r2SCAN+rVV10 predicts that orthorhombic Cs2TeSe3 [No. 62] has a density of 3.86 g/cm³, an energy above competing phases of 67 meV/atom and a cohesive energy of 2.84 eV/atom.
r²SCAN gives hexagonal NbFeB [No. 189] a density of 7.94 g/cm³, an energy above competing phases of 62 meV/atom, a cohesive energy of 6.27 eV/atom and a states at Fermi level of 0.40 per eV per atom.
r²SCAN predicts that hexagonal SmPtP [No. 187] has a density of 10.52 g/cm³, an energy above competing phases of -86 meV/atom and a states at Fermi level of 0.44 per eV per atom.
r²SCAN predicts that hexagonal BaRu2Al9 [No. 191] has a density of 4.17 g/cm³, an energy above competing phases of 36 meV/atom, a cohesive energy of 4.39 eV/atom and a states at Fermi level of 0.39 per eV per atom.
r²SCAN gives Sc6WO12 [R-3] a density of 4.98 g/cm³, an energy above competing phases of -10 meV/atom and a cohesive energy of 7.05 eV/atom.
r2SCAN+rVV10 gives tetragonal ThNi2Ge2 [No. 139] a density of 9.90 g/cm³, an energy above competing phases of 23 meV/atom, a cohesive energy of 5.61 eV/atom and a states at Fermi level of 0.49 per eV per atom.
r²SCAN gives tetragonal BaCu5Se4 [No. 82] a density of 6.54 g/cm³, an energy above competing phases of 16 meV/atom, a cohesive energy of 3.77 eV/atom and a states at Fermi level of 0.39 per eV per atom.
r²SCAN predicts that AcCuSe2 [Cmc21] has a density of 7.39 g/cm³, an energy above competing phases of 23 meV/atom and a cohesive energy of 4.66 eV/atom.